When GaLaN₂ (P3₁21, no. 152) (-2.4% strain applied along the [0001] axis) is calculated with DFT-HSE06, the mean transverse strain is 0.601 %.